{"compound": "reduced-density amorphous InGaZnO4 (ρ = 4.75 g cm⁻³)", "system": "O atom (bonded to 1 In, 1 Ga and 2 Zn; 3.05 Å from the defect) at an O vacancy (charge 0; the missing O was bonded to 1 In and 2 Ga; nearest metals In at 1.6 Å, Ga at 1.6 Å, Ga at 2.5 Å, Ga at 3.3 Å and Ga at 3.6 Å)", "method": "LAK on r²SCAN geometries", "remark": "such values missed their lab check; a learned potential made the glass; includes a lasting rearrangement of the glass", "¹⁷O quadrupole coupling constant (C_Q) [MHz]": 2.42}
{"compound": "a-InGaZnO (In:Ga:Zn = 10:1:1)", "system": "O atom (bonded to 4 In; 3.90 Å from the defect) at an O vacancy holding one H (charge -1; as H on metal; the missing O was bonded to 3 In and 1 Zn; nearest metals In at 1.7 Å, In at 2.0 Å, In at 2.3 Å, In at 3.5 Å and In at 3.9 Å)", "method": "DFT (r2SCAN)", "remark": "such values missed their lab check; a learned potential made the glass; it may ionize in a larger cell; metals trap two of the electrons, and in HSE06 such forms are almost never as stable as charge +1", "¹⁷O quadrupole coupling constant (C_Q) [MHz]": 1.62, "η (EFG)": 0.83}
{"compound": "amorphous In-Ga-O with In:Ga = 1:2", "system": "O atom (bonded to 3 Ga at 1.87 to 1.94 Å), pristine, quenched model 2", "method": "LAK on r²SCAN geometries", "remark": "such values missed their lab check; a learned potential made the glass", "¹⁷O quadrupole coupling constant (C_Q) [MHz]": 4.57}
{"compound": "amorphous In-Ga-Zn oxide (In:Ga:Zn = 2:1:1)", "system": "O atom (bonded to 3 Ga; 3.32 Å from the defect) at an O vacancy holding one H (charge +1; as H on metal; the missing O was bonded to 2 Ga and 1 Zn; nearest metals Ga at 1.8 Å, Zn at 1.9 Å, Ga at 2.6 Å, Ga at 2.7 Å and Ga at 3.7 Å)", "method": "DFT (r2SCAN)", "remark": "such values missed their lab check; a learned potential made the glass", "¹⁷O quadrupole coupling constant (C_Q) [MHz]": 5.90, "η (EFG)": 0.70}
{"compound": "Ga2O3 in the amorphous phase", "system": "O atom (bonded to 4 Ga; 2.52 Å from the defect) at interstitial H (charge -1; as a hydroxyl; nearest metals Ga at 2.4 Å, Ga at 2.6 Å, Ga at 2.7 Å, Ga at 2.8 Å and Ga at 2.9 Å)", "method": "DFT (r2SCAN)", "remark": "such values missed their lab check; a learned potential made the glass; metals trap two of the electrons, and in HSE06 such forms are almost never as stable as charge +1; includes a lasting rearrangement of the glass", "¹⁷O quadrupole coupling constant (C_Q) [MHz]": -2.26, "η (EFG)": 0.34}
{"compound": "amorphous In-Ga-O with In:Ga = 3:1", "system": "O atom (bonded to 4 In; 2.79 Å from the defect) at interstitial H (charge -1; as H on metal; nearest metals In at 1.9 Å, In at 2.0 Å, Ga at 2.8 Å, Ga at 3.2 Å and In at 3.4 Å)", "method": "HSE06 on r²SCAN geometries", "remark": "such values missed their lab check; a learned potential made the glass; usually not the lowest form at this charge", "¹⁷O quadrupole coupling constant (C_Q) [MHz]": -2.03}
{"compound": "amorphous In2O3", "system": "O atom (bonded to 3 In; 3.54 Å from the defect) at an O vacancy (charge 0; the missing O was bonded to 4 In; nearest metals In at 1.6 Å, In at 1.8 Å, In at 2.2 Å, In at 2.5 Å and In at 3.6 Å)", "method": "LAK on r²SCAN geometries", "remark": "such values missed their lab check; a learned potential made the glass", "¹⁷O quadrupole coupling constant (C_Q) [MHz]": 4.00}
{"compound": "amorphous Ga-Zn-O with Ga:Zn = 5:1", "system": "O atom (bonded to 3 Ga; 2.51 Å from the defect) at interstitial H (charge -1; as a hydroxyl; nearest metals Zn at 2.4 Å, Ga at 2.4 Å, Ga at 2.9 Å, Ga at 3.1 Å and Ga at 3.6 Å)", "method": "DFT (r2SCAN)", "remark": "such values missed their lab check; a learned potential made the glass; metals trap two of the electrons, and in HSE06 such forms are almost never as stable as charge +1; includes a lasting rearrangement of the glass", "¹⁷O quadrupole coupling constant (C_Q) [MHz]": 5.39, "η (EFG)": 0.24}
{"compound": "a-InGaZnO (In:Ga:Zn = 1:3:2)", "system": "O atom (bonded to 1 In and 3 Ga at 1.86 to 2.30 Å), pristine, quenched model 1", "method": "r²SCAN with semicore states", "remark": "such values missed their lab check; a learned potential made the glass; the sign means little, as η is near 1", "¹⁷O quadrupole coupling constant (C_Q) [MHz]": 2.36}
{"compound": "a-InGaZnO (In:Ga:Zn = 1:1:2)", "system": "O atom (bonded to 1 Ga and 2 Zn; 3.77 Å from the defect) at interstitial H (charge +1; as a hydroxyl; nearest metals Ga at 2.5 Å, Zn at 2.6 Å, Zn at 2.6 Å, Ga at 2.7 Å and In at 2.7 Å)", "method": "DFT (r2SCAN)", "remark": "such values missed their lab check; a learned potential made the glass", "¹⁷O quadrupole coupling constant (C_Q) [MHz]": 4.91, "η (EFG)": 0.56}
{"compound": "a-InGaZnO (In:Ga:Zn = 3:1:2)", "system": "O atom (neighbours Zn at 2.02 Å (which has 4 O), In at 2.15 Å (5 O), In at 2.17 Å (6 O), Zn at 2.23 Å (5 O); 3.23 Å from the defect) at an O vacancy holding one H (charge +1; as H on metal; the missing O was bonded to 2 In and 2 Zn; nearest metals Zn at 1.8 Å, In at 2.1 Å, In at 2.5 Å, Zn at 2.6 Å and In at 3.1 Å)", "method": "LAK on r²SCAN geometries", "remark": "such values missed their lab check; a learned potential made the glass", "¹⁷O quadrupole coupling constant (C_Q) [MHz]": 3.66, "η (EFG)": 0.30}
{"compound": "a-InGaZnO (In:Ga:Zn = 2:1:2)", "system": "O atom (bonded to 2 In and 2 Zn; 3.76 Å from the defect) at an O vacancy holding one H (charge -1; as H on metal; the missing O was bonded to 1 In, 1 Ga and 2 Zn; nearest metals Ga at 1.5 Å, In at 1.9 Å, Zn at 2.2 Å, In at 3.0 Å and In at 3.6 Å)", "method": "LAK on r²SCAN geometries", "remark": "such values missed their lab check; a learned potential made the glass; metals trap two of the electrons, and in HSE06 such forms are almost never as stable as charge +1", "¹⁷O quadrupole coupling constant (C_Q) [MHz]": -1.77}
{"compound": "a-InGaZnO (In:Ga:Zn = 2:3:1)", "system": "O atom (bonded to 1 In, 2 Ga and 1 Zn; 3.72 Å from the defect) at interstitial H (charge -1; as H on metal; nearest metals Ga at 1.5 Å, Ga at 1.9 Å, Ga at 3.1 Å, Ga at 3.6 Å and In at 3.8 Å)", "method": "LAK on r²SCAN geometries", "remark": "such values missed their lab check; a learned potential made the glass; usually not the lowest form at this charge; includes a lasting rearrangement of the glass", "¹⁷O quadrupole coupling constant (C_Q) [MHz]": 3.18}
{"compound": "amorphous In-Ga-Zn oxide (In:Ga:Zn = 4:2:3)", "system": "O atom (bonded to 1 In, 1 Ga and 1 Zn at 1.83 to 2.10 Å) (the lower in coupling of 2 such), defect-free, quenched sample 6", "method": "DFT (r2SCAN)", "remark": "such values missed their lab check; a learned potential made the glass", "¹⁷O quadrupole coupling constant (C_Q) [MHz]": 4.28, "η (EFG)": 0.09}